Task: estimate the WC result for ScTaIr2 (Pm, monoclinic).
Answer: calculated E$_{g}$ 0.00 eV